DFT results

When trigonal Ag2BaCaCd2 (P-3m1, no. 164) (on the lattice of BaCaAu2Ag2) is calculated with hybrid DFT (HSE06), the N(E) within ~0.2 eV of E_F is 0.522 states/eV per atom. We ran BLYP on cubic CoMn7 (Fm-3m, no. 225) (on the lattice of CoNi7) and found that its N(E) within ~0.2 eV of E_F is 1.434 states/eV per atom and its max. atomic spin moment m_s is 0.002 Bohr magnetons. We ran DFT (PBEsol) on rhombohedral C2Ti2W (R3m, no. 160) and found that its N(E) within ~0.2 eV of E_F is 0.272 states/eV per atom, its Hill-averaged shear modulus G_H is 142.8 GPa, its Hill-averaged Young's modulus is 360.5 GPa, its stiffness matrix element C11 is 453.0 GPa, its stiffness matrix element C12 is 151.2 GPa and its stiffness matrix element C13 is 148.0 GPa. We ran OFR2 on rhombohedral AgAl4 (R-3m, no. 166) and found that its N(E) within ~0.2 eV of E_F is 0.305 states/eV per atom. We ran DFT (PBEsol) on rock-salt indium(III) nitride (Fm-3m, no. 225) (-1.5% uniaxial strain along [110]) and found that its N(E) within ~0.2 eV of E_F is 0.013 states/eV per atom, its strain-induced change in total energy is 2.475 meV per atom and its uniaxial stress σ (positive in tension) is -4.269 GPa. When L12 CrPd3 is calculated with HSEsol (remark: not the ground state), the N(E) within ~0.2 eV of E_F is 0.921 states/eV per atom, the DOS spin polarization near E_F is 63.92 % and the max. atomic spin moment m_s is 3.702 Bohr magnetons. We ran DFT (r2SCAN) on rock-salt TiN (Fm-3m) (+1% biaxial strain in the (001) plane) and found that its N(E) within ~0.2 eV of E_F is 0.415 states/eV per atom, its mean carrier speed at the Fermi energy is 7.154 10⁵ m/s, its intraband plasma frequency ω_p (isotropic average) is 7.741 eV, its bare in-plane plasma frequency ω_p,ab is 7.691 eV, its intraband plasma energy for polarisation parallel to the c axis is 7.838 eV and its product of resistivity and electron mean free path, averaged over directions is 6.096 10⁻¹⁶ Ω m². Measurements on unstrained TiN (Fm-3m) find a plasma energy of 7 eV. When tetragonal Au2CaScTa (I-4m2, no. 119) is calculated with DFT (PBEsol), the N(E) within ~0.2 eV of E_F is 1.099 states/eV per atom, the Hill-averaged shear modulus G_H is 16.44 GPa, the Hill-averaged Young's modulus is 46.52 GPa, the stiffness matrix element C11 is 112.1 GPa, the stiffness matrix element C12 is 64.08 GPa and the stiffness matrix element C13 is 96.48 GPa. When cubic Ag2CaIn (Fm-3m, no. 225) is calculated with hybrid DFT (HSE06), the N(E) within ~0.2 eV of E_F is 0.373 states/eV per atom and the mean carrier speed at the Fermi energy is 9.465 10⁵ m/s. We ran DFT (PBEsol) on orthorhombic RuW2 (Cmmm, no. 65) and found that its N(E) within ~0.2 eV of E_F is 0.771 states/eV per atom, its intraband plasma frequency ω_p (isotropic average) is 4.441 eV and its product of resistivity and electron mean free path, averaged over directions is 10.63 10⁻¹⁶ Ω m². When rhombohedral ordered YTe0.5Se0.5 (R3m, no. 160) is calculated with DFT (r2SCAN), the N(E) within ~0.2 eV of E_F is 0.183 states/eV per atom. When tetragonal Ge2Ta2WZr (I4mm, no. 107) (on the lattice of HfZrTa2Ge2) is calculated with DFT-LDA, the N(E) within ~0.2 eV of E_F is 0.640 states/eV per atom. When trigonal AsIn3P2 (P-3m1, no. 164) (+0.5% uniaxial strain along [0001]) is calculated with DFT-LDA, the N(E) within ~0.2 eV of E_F is 0.498 states/eV per atom. When orthorhombic CaFe4Ge4Sr (Cmmm, no. 65) is calculated with DFT (PBEsol), the N(E) within ~0.2 eV of E_F is 0.882 states/eV per atom, the DOS spin polarization near E_F is -60.56 %, the Hill-averaged shear modulus G_H is 50.05 GPa, the Hill-averaged Young's modulus is 128.4 GPa, the max. atomic spin moment m_s is 1.104 Bohr magnetons and the ν (Hill average) is 0.283. We ran DFT (PBEsol) on tetragonal MoRu2Zr3 (P4/mmm, no. 123) and found that its N(E) within ~0.2 eV of E_F is 0.699 states/eV per atom, its Hill-averaged shear modulus G_H is 73.82 GPa, its Hill-averaged Young's modulus is 195.7 GPa, its stiffness matrix element C11 is 305.8 GPa, its stiffness matrix element C12 is 144.7 GPa and its stiffness matrix element C13 is 114.3 GPa. We ran DFT (PBEsol) on ScMnAsO (P4/nmm) (+1% biaxial strain in the (001) plane) and found that its N(E) within ~0.2 eV of E_F is 0.369 states/eV per atom, its DOS spin polarization near E_F is -43.61 %, its max. atomic spin moment m_s is 1.695 Bohr magnetons, its strain-induced change in total energy is 1.848 meV per atom and its ⟨σ_∥⟩ (tension positive) is 1.951 GPa. When Pd2InAl (P4/mmm) is calculated with hybrid DFT (HSE06), the N(E) within ~0.2 eV of E_F is 0.273 states/eV per atom. We ran AM05 on Al2Pd3Zn (P4/mmm) and found that its N(E) within ~0.2 eV of E_F is 0.337 states/eV per atom. When tetragonal AgLa5 (P4/mmm, no. 123) (+3% biaxial strain in the (110) plane) is calculated with HSE12s, the N(E) within ~0.2 eV of E_F is 1.424 states/eV per atom, the strain-induced change in total energy is 7.921 meV per atom and the ⟨σ_∥⟩ (tension positive) is 1.156 GPa. We ran DFT (r2SCAN) on tetragonal AuHfNbTi (P4mm, no. 99) and found that its N(E) within ~0.2 eV of E_F is 0.962 states/eV per atom, its mean carrier speed at the Fermi energy is 3.819 10⁵ m/s, its intraband plasma frequency ω_p (isotropic average) is 5.134 eV, its bare in-plane plasma frequency ω_p,ab is 5.524 eV, its intraband plasma energy for polarisation parallel to the c axis is 4.250 eV and its product of resistivity and electron mean free path, averaged over directions is 8.541 10⁻¹⁶ Ω m². When hexagonal In2IrMg4Pd (P-6m2, no. 187) is calculated with DFT (PBEsol), the N(E) within ~0.2 eV of E_F is 0.499 states/eV per atom, the Hill-averaged shear modulus G_H is 29.10 GPa, the Hill-averaged Young's modulus is 78.28 GPa, the stiffness matrix element C11 is 149.4 GPa, the stiffness matrix element C12 is 98.18 GPa and the stiffness matrix element C13 is 39.75 GPa. We ran DFT (r2SCAN) on trigonal Ag2MgSi2Y (P-3m1, no. 164) and found that its N(E) within ~0.2 eV of E_F is 0.311 states/eV per atom, its intraband plasma frequency ω_p (isotropic average) is 5.118 eV, its bare in-plane plasma frequency ω_p,ab is 4.781 eV, its intraband plasma energy for polarisation parallel to the c axis is 5.732 eV, its product of resistivity and electron mean free path, averaged over directions is 15.51 10⁻¹⁶ Ω m² and its ab-plane ρ × λ is 17.80 10⁻¹⁶ Ω m². When B2 RuAl (Pm-3m) is calculated with AM05, the N(E) within ~0.2 eV of E_F is 0.772 states/eV per atom and the mean carrier speed at the Fermi energy is 5.706 10⁵ m/s. When tetragonal LaMgRhSi2 (I-4m2, no. 119) is calculated with DFT (r2SCAN), the N(E) within ~0.2 eV of E_F is 0.386 states/eV per atom, the intraband plasma energy for polarisation parallel to the c axis is 3.498 eV, the product of resistivity and electron mean free path, averaged over directions is 21.01 10⁻¹⁶ Ω m², the ab-plane ρ × λ is 22.18 10⁻¹⁶ Ω m² and the bulk resistivity × MFP, c direction is 19.00 10⁻¹⁶ Ω m². When YSi2 (P6/mmm) (-0.8% uniaxial strain along [0001]) is calculated with TPSS, the N(E) within ~0.2 eV of E_F is 0.569 states/eV per atom and the mean carrier speed at the Fermi energy is 7.179 10⁵ m/s. We ran r2SCAN+rVV10 on tetragonal CaGa2NiRu (I-4m2, no. 119) and found that its N(E) within ~0.2 eV of E_F is 0.283 states/eV per atom. When orthorhombic NiV2 (Fmmm, no. 69) is calculated with PBEsol+SOC, the N(E) within ~0.2 eV of E_F is 1.011 states/eV per atom. We ran DFT (PBEsol) on triclinic Mo2W (P-1, no. 2) (+3% biaxial strain in the (010) plane, other dimensions held) and found that its N(E) within ~0.2 eV of E_F is 0.596 states/eV per atom, its strain-induced change in total energy is 54.07 meV per atom and its ⟨σ_∥⟩ (tension positive) is 17.38 GPa. We ran hybrid DFT (HSE06) on tetragonal CrPd4 (I4/m, no. 87) (remark: not the ground state) and found that its N(E) within ~0.2 eV of E_F is 0.508 states/eV per atom, its DOS spin polarization near E_F is 58.40 % and its max. atomic spin moment m_s is 3.644 Bohr magnetons. We ran r2SCAN+SOC on monoclinic Al2InNSb2 (Cm, no. 8) and found that its N(E) within ~0.2 eV of E_F is 0.226 states/eV per atom. We ran DFT (PBEsol) on hexagonal CoIrV (P63/mmc, no. 194) (+0.75% biaxial strain in the (0001) plane) and found that its N(E) within ~0.2 eV of E_F is 0.707 states/eV per atom, its strain-induced change in total energy is 2.826 meV per atom and its ⟨σ_∥⟩ (tension positive) is 4.886 GPa. When trigonal C2Ga2HfV3 (P3m1, no. 156) is calculated with DFT (PBEsol), the N(E) within ~0.2 eV of E_F is 0.520 states/eV per atom, the Hill-averaged shear modulus G_H is 118.8 GPa, the Hill-averaged Young's modulus is 291.0 GPa, the stiffness matrix element C11 is 328.0 GPa, the stiffness matrix element C12 is 90.20 GPa and the stiffness matrix element C13 is 112.5 GPa.